Calculated properties

α-cristobalite SiO2(101) with 4.9 F per nm², then modified (O replaced by 2 F: 0.6 per nm²), recoil ejection of SiF2 from the surface, kick along the outward normal to the group SiF2 as a whole, which has 2 Si-O bonds to the surface and whose Si lies 1.00 Å below the highest atom, 1.63 nm² cell at 0 K by RPBE on r²SCAN geometries (remark: not checked against measurements) => neutral SiF$_{2}$ removal energy at frozen geometry 9.33 eV
initially clean m-HfO$_{2}$($\bar{1}$11) carrying 0.8 added HBr per nm², recoil ejection of OH from the surface, OH recoiling as a unit along the outward normal, bound to the surface by 2 O–Hf bonds, its O initially 1.11 Å below the uppermost atom, 1.31 nm² supercell at 0 K by PBEsol on r²SCAN geometries (remark: not checked against measurements) => neutral OH removal energy at frozen geometry 6.70 eV